DFT results

r2SCAN predicts that ordered Hf<sub>0.5</sub>Zr<sub>0.5</sub>V<sub>3</sub>Ge<sub>2</sub> (space group #38) (on the lattice of HfZrTi6Ge4) has an average distance from each atom to its closest neighbor of 2.674 Å and an average distance from the V site to the atoms in its nearest-neighbour shell of 2.682 Å. PBEsol predicts that the magnesium chromium oxide Mg<sub>2</sub>Cr<sub>2</sub>O<sub>7</sub> (space group #12) (spins 120° spiral) has an average distance from each atom to its closest neighbor of 1.769 Å. HSE06 predicts that chalcopyrite AgGaS<sub>2</sub> (space group #122) (+1.6% biaxial strain in the (100) plane, other dimensions held) has an average distance from each atom to its closest neighbor of 2.380 Å, a shortest Ag–neighbor distance in the first coordination shell of 2.600 Å and a longest Ag bond length in the first coordination shell of 2.601 Å. r2SCAN gives CGe<sub>6</sub>Si<sub>3</sub> (space group #160) (+2.4% biaxial strain in the (0001) plane, other dimensions held) an average distance from each atom to its closest neighbor of 2.318 Å, a shortest C–neighbor distance in the first coordination shell of 1.993 Å and a longest C bond length in the first coordination shell of 1.993 Å. PBEsol predicts that Ti3Fe4 (space group I4/mmm) (on the lattice of Mn3Fe4) has an average distance from each atom to its closest neighbor of 2.379 Å and a mean bond length between the Ti site and its 8 nearest neighbours of 2.439 Å. HSE06 gives cubic Cs2ThBr6 (space group Fm-3m) (lattice fixed to that of Cs2ThI6) an average distance from each atom to its closest neighbor of 3.181 Å and an average distance from the Br site to the atoms in its nearest-neighbour shell of 2.846 Å. PBEsol predicts that MgIn2S3 (space group P-3m1) (on the lattice of MgY2S3) has an average distance from each atom to its closest neighbor of 2.659 Å and a mean bond length between the In site and its 6 nearest neighbours of 2.745 Å. r2SCAN+D3(BJ) predicts that orthorhombic Se<sub>2</sub>Si (space group #72) (+3% biaxial strain in the (001) plane, other dimensions held) has an average distance from each atom to its closest neighbor of 2.282 Å, a shortest Si–neighbor distance in the first coordination shell of 2.282 Å and a longest Si bond length in the first coordination shell of 2.282 Å.